Simulation summary

Task: estimate the VASP (PBEsol) result for BP containing 10^18 Be atoms/cm³, grown at 1100 °C and anion richness 0.5 (0 = anion-poor, 1 = anion-rich).
Answer: log10 of the holes per cm³ 17.83, acceptor level 0.0710 eV and log10 of the compensating charge per cm³ 12.93

Task: estimate the VASP (PBEsol with hybrid band edges) result for InAs containing 10^16.6 Zn atoms/cm³, grown at 700 °C and anion richness 0.5 (0 = anion-poor, 1 = anion-rich).
Answer: log10 of the holes per cm³ 16.54, log10 of the solubility per cm³ 20.78 and supersaturation -0.821 eV

Q: What does VASP (PBEsol) give for WSe2 grown in a hydrogen ambient (10^−3.5 bar, 600 °C, anion share 0.3) with Nb at a doping level of 10^17.1 cm⁻³ and given a post-growth anneal at 425 °C?
A: The log10 of the holes per cm³ is 17.02, the acceptor level is 0.0789 eV and the supersaturation is -1.19 eV.

Task: estimate the DFT code (r2SCAN) result for B-doped Si (10^20.41 cm⁻³) grown at 1200 °C.
Answer: log10 of the holes per cm³ 20.41, acceptor level 0.0274 eV and supersaturation 0.141 eV

Q: What does VASP (PBEsol) give for GaSb containing 10^19.52 Zn atoms/cm³, grown at 650 °C and anion richness 0.5 (0 = anion-poor, 1 = anion-rich)?
A: The log10 of the holes per cm³ is 19.64, the acceptor level is 0.0105 eV, the log10 of the compensating charge per cm³ is 14.69, the log10 of the solubility per cm³ is 20.66 and the supersaturation is -0.607 eV.

Q: What does our DFT code (r2SCAN) give for MgTe doped to 10^19.4 cm⁻³ with nitrogen and grown at 300 °C in 10^0 bar of hydrogen with the anion chemical potential a fraction 0.7 of the way from the anion-poor to the anion-rich limit?
A: The log10 of the holes per cm³ is 13.95 and the supersaturation is 0.487 eV.

Q: What does our DFT code (r2SCAN) give for 4H-SiC, doped with 10^20 cm⁻³ Al, grown at 2175 °C with anion share 1 and 10^−3.5 bar of hydrogen (remark: hydrogen from H2 or its compound with the anion, whichever gives it the lower chemical potential)?
A: The log10 of the holes per cm³ is 19.40, the acceptor level is 0.160 eV, the log10 of the compensating charge per cm³ is 15.14 and the supersaturation is -0.661 eV.

Q: What does our DFT code (r2SCAN) give for InAs–GaAs alloy (47% GaAs) doped with Be to 10^19.2 cm⁻³, grown at 500 °C, anion share 0.5 and a hydrogen partial pressure of 10^−1 bar, with a post-growth anneal at 400 °C?
A: The log10 of the holes per cm³ is 19.20, the log10 of the solubility per cm³ is 19.71 and the supersaturation is -0.167 eV.

Q: What does our DFT code (r2SCAN) give for GaAs grown in a hydrogen ambient (10^−1 bar, 600 °C, anion share 0.45) with Hg at a doping level of 10^18.45 cm⁻³ and given a post-growth anneal at 550 °C?
A: The log10 of the holes per cm³ is 18.22 and the supersaturation is 0.375 eV.

Task: estimate the VASP (PBEsol with hybrid band edges) result for SnS grown in a hydrogen ambient (10^−4 bar, 500 °C, anion share 1) with Na at a doping level of 10^19.6 cm⁻³ and given a post-growth anneal at 350 °C (remark: hydrogen from H2 or its compound with the anion, whichever gives it the lower chemical potential).
Answer: log10 of the holes per cm³ 19.63, log10 of the compensating charge per cm³ 13.56, log10 of the solubility per cm³ 20.23 and supersaturation -0.228 eV

Task: estimate the DFT code (r2SCAN) result for GaSb grown in a hydrogen ambient (10^−1 bar, 690 °C, anion share 0.5) with Mg at a doping level of 10^19 cm⁻³ and given a post-growth anneal at 450 °C.
Answer: log10 of the holes per cm³ 19.13, log10 of the compensating charge per cm³ 12.55, log10 of the solubility per cm³ 19.97 and supersaturation -0.331 eV

Q: What does our DFT code (r2SCAN) give for Cu/Cl co-doped ZnTe (Cu: 10^15.87 cm⁻³, Cl: 10^16 cm⁻³, growth temperature: 475 °C, anion share: 0.45)?
A: The log10 of the holes per cm³ is 16.47, the acceptor level is 0.0873 eV, the log10 of the solubility per cm³ is 18.76 and the supersaturation is 0.253 eV.

Q: What does HSE06 defect energies with mass action give for WS2 grown in a hydrogen ambient (10^−3.5 bar, 800 °C, anion share 0.7) with Ta at a doping level of 10^20.7 cm⁻³ and given a post-growth anneal at 425 °C (remark: hydrogen from H2 or its compound with the anion, whichever gives it the lower chemical potential)?
A: The log10 of the holes per cm³ is 20.70 and the supersaturation is 0.114 eV.

Q: What does VASP (PBEsol with hybrid band edges) give for GaP–AlP alloy (40% AlP) doped with Zn to 10^19.3 cm⁻³, grown at 720 °C, anion share 0.9 and a hydrogen partial pressure of 10^−1 bar, with a post-growth anneal at 550 °C?
A: The log10 of the holes per cm³ is 17.32, the log10 of the compensating charge per cm³ is 19.21 and the supersaturation is 0.302 eV.

Q: What does our DFT code (r2SCAN) give for SnSe containing 10^19.5 Na atoms/cm³, grown at 590 °C and anion richness 1 (0 = anion-poor, 1 = anion-rich)?
A: The log10 of the holes per cm³ is 20.22, the log10 of the compensating charge per cm³ is 14.91, the log10 of the solubility per cm³ is 20.52 and the supersaturation is -0.273 eV.

Task: estimate the VASP (PBEsol) result for GaAs containing 10^19.8 Mg atoms/cm³, grown at 1000 °C and anion richness 0.6 (0 = anion-poor, 1 = anion-rich).
Answer: log10 of the holes per cm³ 19.80, acceptor level 0.0202 eV, log10 of the solubility per cm³ 19.99 and supersaturation -0.101 eV

Q: What does VASP (PBEsol with hybrid band edges) give for ZnTe containing 10^19.87 P atoms/cm³, grown at 1000 °C and anion richness 0.2 (0 = anion-poor, 1 = anion-rich)?
A: The log10 of the holes per cm³ is 19.77, the acceptor level is 0.0447 eV, the log10 of the compensating charge per cm³ is 19.17 and the supersaturation is 0.226 eV.

Q: What does VASP (PBEsol with hybrid band edges) give for silicon containing 10^20.25 Ga atoms/cm³ and 10^20.6 Sn atoms/cm³, heat-treated at 725 °C following growth in a 10^0 bar hydrogen ambient at 900 °C?
A: The log10 of the holes per cm³ is 20.24, the acceptor level is 0.0431 eV and the supersaturation is 0.376 eV.

Q: What does our DFT code (r2SCAN) give for GaP, doped with 10^16.7 cm⁻³ Be, grown at 1000 °C with anion share 0.4?
A: The log10 of the holes per cm³ is 16.69, the acceptor level is 0.0392 eV and the supersaturation is -1.52 eV.

Q: What does HSE (25% exact exchange in Si, 33% in Ge) defect energies in mass action give for Ga-doped Ge (10^20.08 cm⁻³) grown at 800 °C?
A: The log10 of the holes per cm³ is 20.08 and the supersaturation is -0.384 eV.

Q: What does our DFT code (r2SCAN) give for InP containing 10^18 Mg atoms/cm³, grown at 600 °C and anion richness 1 (0 = anion-poor, 1 = anion-rich)?
A: The log10 of the holes per cm³ is 17.92, the log10 of the compensating charge per cm³ is 13.66, the log10 of the solubility per cm³ is 16.36 and the supersaturation is 0.406 eV.

Task: estimate the DFT code (r2SCAN) result for GaSb containing 10^20.5 Be atoms/cm³, grown at 700 °C and anion richness 0.7 (0 = anion-poor, 1 = anion-rich).
Answer: log10 of the holes per cm³ 20.50 and log10 of the solubility per cm³ 20.52

Q: What does VASP (PBEsol) give for Na-doped CuGaSe2 (10^18 cm⁻³) grown at 575 °C with an anion share of 1 and a Cu share of 1?
A: The log10 of the holes per cm³ is 20.85, the acceptor level is 0.0408 eV and the log10 of the compensating charge per cm³ is 18.56.

Q: What does our DFT code (r2SCAN) give for Cu2O containing 10^15 N atoms/cm³, grown at 950 °C and anion richness 1 (0 = anion-poor, 1 = anion-rich)?
A: The log10 of the holes per cm³ is 20.35, the log10 of the compensating charge per cm³ is 16.54 and the supersaturation is -0.463 eV.

Q: What does HSE (25% exact exchange, 33% in cubic BN) defect energies in mass action give for BAs–BP alloy (10% BP) doped with Be to 10^18.75 cm⁻³, grown at 900 °C, anion share 0.25 and a hydrogen partial pressure of 10^−3 bar, with a post-growth anneal at 575 °C?
A: The log10 of the holes per cm³ is 18.73 and the supersaturation is -0.118 eV.

Task: estimate the DFT code (r2SCAN) result for Be-doped Si (10^20.62 cm⁻³) grown at 900 °C.
Answer: log10 of the holes per cm³ 18.52 and supersaturation 0.713 eV

Task: estimate the DFT code (r2SCAN) result for ZnTe containing 10^17.9 As atoms/cm³, grown at 950 °C and anion richness 0.25 (0 = anion-poor, 1 = anion-rich).
Answer: log10 of the holes per cm³ 18.12, log10 of the compensating charge per cm³ 12.38, log10 of the solubility per cm³ 20.41 and supersaturation -1.18 eV

Q: What does VASP (PBEsol with hybrid band edges) give for gallium-doped 4H-SiC with a doping concentration of 10^18 cm⁻³, grown at 1900 °C and anion share 0.8?
A: The log10 of the holes per cm³ is 15.01, the log10 of the compensating charge per cm³ is 14.32, the log10 of the solubility per cm³ is 18.83 and the supersaturation is -0.559 eV.

Task: estimate the HSE with 33% exact exchange result for Zn-doped CuInSe2 (10^20.7 cm⁻³) grown at 950 °C with an anion share of 1 and a Cu share of 1.
Answer: log10 of the holes per cm³ 20.04, acceptor level 0.0386 eV, log10 of the solubility per cm³ 21.16 and supersaturation -0.112 eV

Task: estimate the DFT code (r2SCAN) result for GaAs, doped with 10^19.3 cm⁻³ Zn, grown at 600 °C with anion share 0.8 and 10^−1 bar of hydrogen, annealed at 400 °C.
Answer: log10 of the holes per cm³ 19.30, log10 of the compensating charge per cm³ 14.08 and supersaturation -0.408 eV

Q: What does VASP (PBEsol with hybrid band edges) give for ZnTe, doped with 10^16.9 cm⁻³ Li, grown at 650 °C with anion share 1?
A: The log10 of the holes per cm³ is 16.94, the acceptor level is 0.0447 eV, the log10 of the compensating charge per cm³ is 14.87 and the supersaturation is -0.661 eV.

Q: What does our DFT code (r2SCAN) give for CdTe, doped with 10^18 cm⁻³ Cu and 10^19 cm⁻³ S, grown at 400 °C with anion share 1?
A: The log10 of the holes per cm³ is 17.53 and the supersaturation is -0.329 eV.